Crystal; Functional; Result
InBr (110) [Cmcm]/LaTaO4 (100) [P2_1/c] heterojunction; r2SCAN+rVV10 with HSE06 band edges; "VBO (InBr − LaTaO4) 3.04 eV; CBO (InBr − LaTaO4) -0.656 eV"
ZnTe (100) [F-43m]/BaTiO3 (100) [P4mm] heterojunction; r2SCAN+rVV10 with HSE06 band edges; "VBO (ZnTe − BaTiO3) 3.13 eV; CBO (ZnTe − BaTiO3) 1.88 eV"
Bi2O3 (10-1) [P2_1/c]/Si3Ge (110) [P-4m2] [diamond structure (100)] heterojunction; r2SCAN+rVV10 with HSE06 band edges; "VBO (Bi2O3 − Si3Ge) -0.738 eV; CBO (Bi2O3 − Si3Ge) 1.50 eV"
SrTiO3 (100) [Pm-3m]/MgAl2O4 (100) [Fd-3m] heterojunction, fit 2; r2SCAN+rVV10 with HSE06 band edges; "VBO (SrTiO3 − MgAl2O4) 0.744 eV; CBO (SrTiO3 − MgAl2O4) -3.19 eV"